DFT results

- TlHBr2, (100) film, about 7 Å thick (on the ordered crystal's own axes): r2SCAN meta-GGA ionisation energy 6.3 eV